Calculated properties

SrCaZr2O6 [No. 123] by r2SCAN -> me* 0.53 m0
Cu2AlGaO4 [P-3m1], -3% biaxial strain in the (0001) plane, other dimensions held by PBE -> me* 0.54 m0
InAl2Sb3 [No. 156] by PBEsol -> me* 0.05 m0
CdSn2ZnO4 [No. 99], cell parameters taken from MgSn2ZnO4 by PBE+D3(BJ) -> me* 0.37 m0
CsRbSn2Br6 [P4/mmm] by LDA (remark: doubtful: the gap is so narrow that the bands may be inverted) -> me* 0.07 m0
Mo2S3Se [No. 156], [0001] axis strained uniaxially by -3% by PBE+D3(BJ) -> me* 0.56 m0
MgZn4O5 [No. 160], at 5 gigapascals by PBEsol -> me* 0.18 m0
KLaTi2O6 [Amm2], +2% uniaxial strain along [100] by PBEsol (remark: doubtful) -> me* 0.61 m0
Mg4NAsCl2 [No. 119] by PBEsol -> me* 0.20 m0
K2ClBr [No. 12] by r2SCAN -> me* 0.42 m0
WMoS2Te2 [No. 8], +1.5% equibiaxial strain in (100) by r2SCAN -> me* 0.55 m0
Al6P2As3Sb [Cm] by r²SCAN+D3(BJ) -> me* 0.33 m0